{"compound": "a-Ga-Zn-O (cation ratio Ga:Zn = 2:1)", "system": "Ga atom (bonded to 4 O at 1.78 to 1.91 Å), pristine structure from quench run 7", "method": "r²SCAN with semicore states", "remark": "such values missed their lab check; a learned potential made the glass", "C_Q(⁷¹Ga) [MHz]": 22.0}
{"compound": "a-Ga-Zn-O (cation ratio Ga:Zn = 5:1)", "system": "Ga atom (neighbours O at 1.81, 1.85, 1.85 and 1.94 Å; nearest metal Ga at 2.83 Å; 2.6 Å from the defect) at interstitial H (charge +1; as a hydroxyl; nearest metals Ga at 2.5 Å, Ga at 2.6 Å, Ga at 3.1 Å, Ga at 3.4 Å and Ga at 3.5 Å)", "method": "LAK on r²SCAN geometries", "remark": "such values missed their lab check; a learned potential made the glass", "C_Q(⁷¹Ga) [MHz]": -24.2, "quadrupole asymmetry parameter η": 0.63}
{"compound": "a-In-Ga-O (cation ratio In:Ga = 1:2)", "system": "Ga atom (bonded to 4 O; 3.44 Å from the defect) at an O vacancy holding one H (charge -1; as H on metal; the missing O was bonded to 2 In and 1 Ga; nearest metals In at 1.6 Å, Ga at 1.8 Å, In at 2.5 Å, Ga at 3.1 Å and Ga at 3.3 Å)", "method": "DFT-r2SCAN", "remark": "such values missed their lab check; a learned potential made the glass; metals trap two of the electrons, and in HSE06 such forms are almost never as stable as charge +1", "C_Q(⁷¹Ga) [MHz]": 17.1, "quadrupole asymmetry parameter η": 0.53}
{"compound": "a-In-Ga-O (cation ratio In:Ga = 1:5)", "system": "Ga atom (bonded to 4 O; 3.21 Å from the defect) at interstitial H (charge -1; as H on metal; nearest metals Ga at 1.6 Å, Ga at 1.7 Å, Ga at 2.7 Å, Ga at 3.1 Å and Ga at 3.1 Å)", "method": "LAK on r²SCAN geometries", "remark": "such values missed their lab check; a learned potential made the glass; usually not the lowest form at this charge", "C_Q(⁷¹Ga) [MHz]": 13.8}
{"compound": "amorphous form of Ga2O3", "system": "Ga atom (bonded to 5 O at 1.82 to 2.18 Å), pristine structure from quench run 7", "method": "LAK on r²SCAN geometries", "remark": "such values missed their lab check; a learned potential made the glass", "C_Q(⁷¹Ga) [MHz]": -20.9}
{"compound": "amorphous oxide with a metal composition of In:Ga:Zn = 1:4:1", "system": "Ga atom (bonded to 5 O at 1.89 to 1.99 Å), pristine structure from quench run 3", "method": "r²SCAN with semicore states", "remark": "such values missed their lab check; a learned potential made the glass", "C_Q(⁷¹Ga) [MHz]": 26.2}
{"compound": "amorphous oxide with a metal composition of In:Ga:Zn = 2:3:1", "system": "Ga atom (bonded to 4 O at 1.79 to 1.89 Å), pristine structure from quench run 8", "method": "LAK on r²SCAN geometries", "remark": "such values missed their lab check; a learned potential made the glass", "C_Q(⁷¹Ga) [MHz]": 16.5}
{"compound": "amorphous oxide with a metal composition of In:Ga:Zn = 1:3:6", "system": "Ga atom (bonded to 4 O; 2.59 Å from the defect) at interstitial H (charge -1; as a hydroxyl; nearest metals Zn at 2.3 Å, Zn at 2.5 Å, Ga at 2.6 Å, Ga at 2.6 Å and Zn at 2.7 Å)", "method": "DFT-r2SCAN", "remark": "such values missed their lab check; a learned potential made the glass; it may ionize in a larger cell; metals trap two of the electrons, and in HSE06 such forms are almost never as stable as charge +1", "C_Q(⁷¹Ga) [MHz]": -18.1, "quadrupole asymmetry parameter η": 0.89}